{"compound": "lanthanum aluminum silicide (La2AlSi)", "space_group": "Pmc2_1", "system": "As replacing Si, sublattice concentration 1/8", "method": "HSEsol", "DOS near E_F (about ±0.4 eV) [states/eV per atom]": 0.704}
{"compound": "intermetallic BaPdNiGa", "space_group": "R3m", "system": "In replacing Pd, sublattice concentration 1/8", "method": "LDA", "DOS near E_F (about ±0.4 eV) [states/eV per atom]": 0.596}
{"compound": "intermetallic BaPtZn", "space_group": "P6_3/mmc", "system": "La replacing Ba, sublattice concentration 1/8", "method": "r2SCAN", "remark": "doubtful", "DOS near E_F (about ±0.4 eV) [states/eV per atom]": 0.452}
{"compound": "intermetallic MgIrZn", "space_group": "Imma", "method": "HSE12", "DOS near E_F (about ±0.4 eV) [states/eV per atom]": 0.306}
{"compound": "WCoSrBaO6", "space_group": "F-43m", "system": "neutral O self-interstitial, supercell of 40 atoms", "method": "PBEsol", "remark": "not the ground state", "DOS near E_F (about ±0.4 eV) [states/eV per atom]": 0.327, "spin polarization ratio near the Fermi energy [%]": -89.06, "total spin moment per cell [Bohr magnetons]": 12, "highest spin magnetic moment among all atomic sites [Bohr magnetons]": 2.598}
{"compound": "intermetallic La2Zn5Sn", "space_group": "P2_1/m", "system": "neutral Zn-on-Sn antisite, supercell of 32 atoms", "method": "vdW-DF2", "DOS near E_F (about ±0.4 eV) [states/eV per atom]": 0.571}
{"compound": "hafnium aluminum nitride (Hf3AlN)", "space_group": "Cmcm", "method": "LAK", "DOS near E_F (about ±0.4 eV) [states/eV per atom]": 0.438}
{"compound": "intermetallic LaYAl2", "space_group": "Fm-3m", "system": "neutral Y vacancy, supercell of 32 atoms", "method": "r2SCAN", "DOS near E_F (about ±0.4 eV) [states/eV per atom]": 0.460}
{"compound": "intermetallic Mg2PdGa8", "space_group": "P4/mmm", "system": "neutral Ga self-interstitial, supercell of 33 atoms", "method": "mBEEF", "DOS near E_F (about ±0.4 eV) [states/eV per atom]": 0.344}
{"compound": "intermetallic La2Ir2Cu", "space_group": "C2/m", "method": "LDA", "DOS near E_F (about ±0.4 eV) [states/eV per atom]": 0.612}
{"compound": "MoAcGeO6", "space_group": "P312", "system": "neutral Mo self-interstitial, supercell of 27 atoms", "method": "PBEsol", "DOS near E_F (about ±0.4 eV) [states/eV per atom]": 0.465, "spin polarization ratio near the Fermi energy [%]": 22.72, "total spin moment per cell [Bohr magnetons]": 4.755, "highest spin magnetic moment among all atomic sites [Bohr magnetons]": 1.094}
{"compound": "yttrium zirconium boride (YZrB4)", "space_group": "P6/mmm", "system": "neutral B vacancy, supercell of 24 atoms", "method": "HSE06", "DOS near E_F (about ±0.4 eV) [states/eV per atom]": 0.231}
{"compound": "intermetallic Zr6RuBi2", "space_group": "P31m", "method": "r2SCAN", "DOS near E_F (about ±0.4 eV) [states/eV per atom]": 0.856}
{"compound": "magnesium chromium manganese sulfide (Mg2CrMn3S8)", "space_group": "R-3m", "system": "As replacing S (next to 1 Mg and 3 Mn), sublattice concentration 1/16", "method": "PBEsol", "DOS near E_F (about ±0.4 eV) [states/eV per atom]": 0.586, "spin polarization ratio near the Fermi energy [%]": -63.24, "total spin moment per cell [Bohr magnetons]": 19.42, "highest spin magnetic moment among all atomic sites [Bohr magnetons]": 2.645}
{"compound": "intermetallic Zr2V3Ir", "space_group": "P6_3/mmc", "system": "neutral vanadium-on-Ir antisite, supercell of 36 atoms", "method": "PBEsol", "DOS near E_F (about ±0.4 eV) [states/eV per atom]": 1.136}
{"compound": "cobalt zinc germanide (Co3Zn2Ge2)", "space_group": "R-3m", "system": "Pd replacing Co (11-fold site), sublattice concentration 1/12", "method": "MS-PBEl", "DOS near E_F (about ±0.4 eV) [states/eV per atom]": 0.575}
{"compound": "vanadium manganese gallium carbide (V3MnGa2C2)", "space_group": "P3m1", "method": "HSE06", "DOS near E_F (about ±0.4 eV) [states/eV per atom]": 0.330, "spin polarization ratio near the Fermi energy [%]": -26.80, "highest spin magnetic moment among all atomic sites [Bohr magnetons]": 3.142}
{"compound": "intermetallic UCoAl", "space_group": "P-62m", "system": "Hg replacing Al, sublattice concentration 1/9", "method": "PBEsol", "DOS near E_F (about ±0.4 eV) [states/eV per atom]": 1.605, "spin polarization ratio near the Fermi energy [%]": 35.69, "total spin moment per cell [Bohr magnetons]": 8.776, "highest spin magnetic moment among all atomic sites [Bohr magnetons]": 1.129}
{"compound": "Sr3PtGa3Ge2", "space_group": "P31m", "system": "neutral Ge vacancy, 27-atom cell", "method": "HSE12s", "DOS near E_F (about ±0.4 eV) [states/eV per atom]": 0.312}
{"compound": "SrMg2Rh", "space_group": "Cmcm", "system": "Li substituting for Mg, 1 in 16", "method": "r2SCAN", "DOS near E_F (about ±0.4 eV) [states/eV per atom]": 0.476}
{"compound": "AuAsTe", "space_group": "Pnma", "system": "neutral Te vacancy, supercell of 24 atoms", "method": "revTPSS", "DOS near E_F (about ±0.4 eV) [states/eV per atom]": 0.352}
{"compound": "MgPt2Al", "space_group": "I4/mmm", "system": "neutral Al vacancy, 32-atom cell", "method": "HSE06", "DOS near E_F (about ±0.4 eV) [states/eV per atom]": 0.177}
{"compound": "nickel germanide (Ni3Ge)", "space_group": "P6_3/mmc", "method": "TM", "DOS near E_F (about ±0.4 eV) [states/eV per atom]": 0.873}
{"compound": "intermetallic La3RhZn3Sn2", "space_group": "P-62m", "method": "PBEsol", "DOS near E_F (about ±0.4 eV) [states/eV per atom]": 0.432}
{"compound": "intermetallic La2Pd3InGa4", "space_group": "C222", "system": "Si replacing Ga (site 1 of 3), sublattice concentration 1/12", "method": "r2SCAN", "DOS near E_F (about ±0.4 eV) [states/eV per atom]": 0.509}
{"compound": "ordered PtSe1.4S0.2Te0.4", "space_group": "P1", "system": "intermediate pair configuration", "method": "r2SCAN+D3(BJ)", "DOS near E_F (about ±0.4 eV) [states/eV per atom]": 0.245, "E_int of the pair (< 0 for attraction) [eV]": 0.033}
{"compound": "SnGe4Si", "space_group": "P1", "system": "neutral Ge-on-Si antisite (next to 2 Ge and 2 Sn), supercell of 24 atoms", "method": "PBEsol", "DOS near E_F (about ±0.4 eV) [states/eV per atom]": 0.064}
{"compound": "Si5C3", "space_group": "P3m1", "system": "neutral interstitial Li atom, supercell of 32 atoms", "method": "r2SCAN", "DOS near E_F (about ±0.4 eV) [states/eV per atom]": 0.124}
{"compound": "ordered Sr0.5Ca1.5Zn", "space_group": "P4mm", "system": "Au replacing Zn (next to 4 Ca and 4 Sr), sublattice concentration 1/8", "method": "HSE03", "DOS near E_F (about ±0.4 eV) [states/eV per atom]": 0.747}
{"compound": "vanadium gold carbide (V4AuC3)", "space_group": "P6_3/mmc", "system": "Ni replacing Au, x_Ni = 12.5%", "method": "MS-B86bl", "DOS near E_F (about ±0.4 eV) [states/eV per atom]": 0.574}
{"compound": "intermetallic FePd2Ni7", "space_group": "P2/m", "method": "r2SCAN", "DOS near E_F (about ±0.4 eV) [states/eV per atom]": 0.995, "spin polarization ratio near the Fermi energy [%]": -70.43, "highest spin magnetic moment among all atomic sites [Bohr magnetons]": 3.157}
{"compound": "TiNbSe", "space_group": "P4/nmm", "system": "Te substituting for Se, 1 in 8", "method": "GFN1-xTB (tight binding)", "DOS near E_F (about ±0.4 eV) [states/eV per atom]": 2.576}